Computed values

FeNiRh4S8 (space group F-43m) by DFT (PBEsol) => average volume per atom 15.5 Å³ per atom